| crystal | symmetry | functional | net spin moment [Bohr magnetons per atom] |
|---|---|---|---|
| ZnAl2Se4 | I-4 | DFT-r2SCAN | 0.00 |